First-principles data

We ran LDA on PBEsol geometries on silver atoms randomly occupying copper lattice sites in Cu [Fm3̄m] (concentration of 25.0 per 100 host sites) and found that its density of states at the Fermi level is 0.30 states/(eV atom).

We ran DFT (r2SCAN) on bulk AlSb (F-43m) in which 3.12% of the antimony sites are occupied by carbon (impurity density 5.4×10²⁰ cm⁻³) (neutral dopants in a periodic supercell, undoped r2SCAN+rVV10 lattice parameters) (remark: the same calculation in HSE06 missed its lab check) and found that its change in m_opt with SOC relative to without SOC (undoped host, RBA, matched hole density) is 23 %.

We ran r2SCAN + one-dimensional multiphonon theory with HSE06 coupling on the H-Si pair (Hᵢ–Si(Ga)) in alpha-GaN (net magnetization 1 μB (q = +1), 0 μB (q = 0)) (remark: one charge is never the lowest (negative U); the pair isn't bound at some charges; such values missed their lab check badly, and real capture can be far faster) and found that its σn(T = 300 K) for direct multiphonon capture of an electron at a defect of charge +1 is 1.8e-13 cm² and its hole capture cross-section σp at 300 K via direct multiphonon emission, defect charge q = 0 before capture is 4.4e-15 cm².

When a surface Rh atom (bonded to 9 Rh, and to Si of the adsorbate; 0.1 Å above the adsorbate-free surface's top heavy atom; one of 2 alike) beside reacted SiH2 (split into SiH (on Rh) and H (on Rh)) on bare Rh(111) (coverage 1.01 per nm²) is calculated with RPBE ΔSCF on r2SCAN+rVV10 geometries (remark: its lab check passed, but had no case like this; other products may be lower), the Rh 3d5/2 core-level binding energy relative to EF (calibrated against one experimental peak) is 306.93 eV and the XPS chemical shift of Rh 3d5/2 from the substrate component is -0.29 eV.

We ran HISS on Mg replacing B (MgB) in BN [F4̄3m] (net magnetization 1 μB (q = 0), 0 μB (q = -1)) and found that its ΔQ (0/-1) is 0.56 amu^½ Å and its maximum atomic displacement between charge states 0 and -1 is 0.08 angstrom.

When an atomic N adsorbate on the (111)-oriented surface of Al [Fm3̄m] (N in a mid-terrace hcp site on unreconstructed vicinal (332), coordinated to 3 terrace Al, close-packed B-type steps (triangular microfacet), terrace width 13.1 Å, one N per 8.5 Å of step) is calculated with DFT (PBEsol) (remark: converged only to about 0.04 eV), the work function change relative to the clean surface is 0.04 eV.

We ran r2SCAN on HSE06 geometries on the N-N pair (NO–NO) in sinoite (Si₂N₂O) (charge -1, spin 1/2, about Cs symmetry, nucleus: N with 2 Si at 1.70 Å, part of the defect and with the most spin) (remark: this charge is never the stable one) and found that its ¹⁴N nuclear quadrupole coupling constant is 5.06 MHz and its spin-up minus spin-down electron count in the atom's Voronoi cell is 0.775 electrons.

When interstitial H near the interface of Al2O3 on Si(001) (0.5 Å into the amorphous Al2O3 from interface 1, the upper (001) face of Si against Al2O3, bonded to 1 O at charge +1, bonded to 1 Al at charge -1) is calculated with TASK (remark: one site in one model; its rebonding leaves an atom further out short of a bond; its depth differs with its charge; the same calculation in HSE06 missed its lab check), the U_eff (q = 0) is 0.39 eV.